First-principles data

interstitial H in amorphous In-Ga-Zn oxide (In:Ga:Zn = 10:1:1), 177-atom sample no. 6, Fermi level at the conduction band minimum, against ½H2 | HSE06 hybrid DFT (remark: a learned potential made the glass; the activation energy is too high, to judge by measurements) | E_form,min + E_mig (long-range), charge +1: -0.36 eV
interstitial H in amorphous InGaZnO4 of low density (5.53 g/cm³), mean over samples, Fermi level at the conduction band minimum, against ½H2 | HSE06 hybrid DFT (remark: a learned potential made the glass; the activation energy is too high, to judge by measurements) | E_form,min + E_mig (long-range), charge +1: 0.34 eV